Calculated properties

Within r²SCAN on HSE06 geometries, Sc on Si's site next to vanadium (V, which isn't a vacancy) on Si's site in 4H-SiC in P63mc (4H polytype, charge +1, spin 1/2, on the quasi-cubic site of Si and the quasi-cubic site of Si, about C1 symmetry, nucleus: V with 4 C at 1.83 to 1.93 Å, part of the defect, 5.13 Å from the atom with the most spin) (remark: not checked against measurements) is found to have a vanadium-51 quadrupolar coupling C_Q of 3.71 MHz.

A vanadium dopant on a titanium site in anatase (titanium dioxide) (charge 0, spin 1/2, about Cs symmetry, nucleus: V with 6 O at 1.77 to 2.08 Å, part of the defect and with the most spin) was studied in DD-PBE0 on HSE06 geometries (remark: not checked against measurements), where its vanadium-51 quadrupolar coupling C_Q equals -5.91 MHz.

Within DD-PBE0 on HSE06 geometries, vanadium (V, which isn't a vacancy) on Al's site in alpha-Al2O3 in R-3c (charge -1, spin 3/2, about C3 symmetry, nucleus: V with 6 O at 2.03 to 2.08 Å, part of the defect and with the most spin) (remark: not checked against measurements) is found to have a vanadium-51 quadrupolar coupling C_Q of -0.56 MHz.

Within DD-PBE0 on HSE06 geometries, vanadium (V, which isn't a vacancy) on Hf's site in monoclinic HfO2 in P21/c (charge -1, spin 1, about C1 symmetry, nucleus: V with 7 O at 2.02 to 2.30 Å, part of the defect and with the most spin) (remark: not checked against measurements) is found to have a vanadium-51 quadrupolar coupling C_Q of -4.87 MHz.